Calculated properties

HSE06 ΔSCF on r²SCAN geometries run on alpha-Al2O3 [R-3c], interstitial Pt, charge +4, atom: Pt with 6 O at 1.98 Å and 2 Al at 2.37 Å, part of the defect (remark: such values missed their lab check, which had only other elements; metastable, as the same atoms form a lower defect) finished: Pt 4f core-level shift with respect to Pt_Al in the +1 charge state = 2.17 eV